{"formula": "clean (101) face of TiO2 in the anatase structure", "case": "Cl atom (bonded to Al, and to Ti of the surface) of intact adsorbed AlMe2Cl, surface concentration Γ = 0.86 nm⁻²", "xc": "HSE06 ΔSCF on r2SCAN+rVV10 geometries", "remark": "its lab check passed, but had no case like this", "Cl 2p3/2 BE (vs. E_vac of the adsorbate-free surface, one-point calibration to experiment) [eV]": 204.03}
{"formula": "amorphous In-Ga oxide (In:Ga = 1:1)", "case": "O atom (bonded to 2 In and 1 Ga; 3.81 Å from the defect) at interstitial H (charge -1; as H on metal; nearest metals Ga at 1.5 Å, Ga at 2.6 Å, Ga at 2.9 Å, In at 2.9 Å and Ga at 3.0 Å)", "xc": "HSE06 on r2SCAN geometries", "remark": "such values missed their lab check; a learned potential made the glass; usually not the lowest form at this charge; includes a lasting rearrangement of the glass", "oxygen-17 quadrupolar coupling C_Q [MHz]": -4.69}
{"formula": "Al2SbAs", "sg": "P-4m2", "case": "gold substitutional on aluminum, chemically ordered alloy", "xc": "hybrid DFT (HSE06)", "zero-phonon line energy E_ZPL for capture of a hole by the defect with charge -1 [eV]": 0.71, "reorganisation energy λ for hole capture by a centre of charge -1 [eV]": 0.12, "avg. phonon energy (h⁺ capture at q = -1) [meV]": 34, "Huang–Rhys factor (lower bound) for hole capture in the -1 charge state": 3.7, "classical NMP hole-capture barrier (initial charge state -1) [eV]": 0.69, "photoluminescence peak energy for radiative recombination of a valence-band hole with the defect in charge state -1 [eV]": 0.59}
{"formula": "protolytic elimination of HI from Ta(CH3O)I4 + CH3OH to form Ta(CH3O)2I3 in the gas phase", "xc": "ωB97X-D3(BJ)", "length of the reacting Ta–I bond in the first reactant [Å]": 2.64, "first-reactant Mayer bond order for the Ta–I bond that undergoes reaction": 1.15, "atomic charge of Ta in the first reactant from Hirshfeld population analysis [e]": 0.44, "r(H-O) for the reacting bond of reactant 2 [Å]": 0.96, "MBO(H–O) for the reacting bond in the second reactant": 0.98}
{"formula": "added Sc atom in organosilicate glass (SiCOH), methyl-to-silicon ratio 2:3", "case": "midgap Fermi level", "xc": "PBEsol on r2SCAN geometries", "remark": "not checked against measurements; the glass is a bond-switching model; a higher charge may be more stable", "most stable charge state [e]": 1}
{"formula": "gaseous WF5(OtBu)", "case": "name: (tert-butoxo)pentafluorotungsten", "xc": "G0W0@ωB97X-D3(BJ)//ωB97X-D3(BJ)", "remark": "not checked against measurements", "binding energy of occupied level 19, counted from the highest, with levels of like energy grouped [eV]": 23.5, "binding energy of occupied level 20, counted from the highest, with levels of like energy grouped [eV]": 26.2, "binding energy of occupied level 21, counted from the highest, with levels of like energy grouped [eV]": 32.2, "binding energy of occupied level 22, counted from the highest, with levels of like energy grouped [eV]": 36.1, "binding energy of occupied level 23, counted from the highest, with levels of like energy grouped [eV]": 36.9}
{"formula": "gas-phase protolysis MnCp2 + HI → MnCpI + CpH", "xc": "PBE0-D3(BJ)//ωB97X-D3(BJ)", "remark": "the same calculation in ωB97M-V missed its lab check on transition metals' reaction enthalpies; a ground state's spin is unsure", "298 K reaction enthalpy [kJ mol⁻¹]": -70.7}
{"formula": "2H-tungsten(IV) selenide", "case": "complex of an oxygen substitutional on selenium and hydrogen at an interstitial site, 2H polytype, at the measured lattice, charge +1, C3v symmetry, local vibrational mode: the 3rd highest of 4", "xc": "DFT (r2SCAN)", "harm. freq. [cm-1]": 479, "harmonic vibrational frequency of the deuterated defect (H → D) [cm-1]": 466, "harmonic wavenumber after ¹⁶O → ¹⁸O isotopic substitution of the defect's oxygen [cm-1]": 455}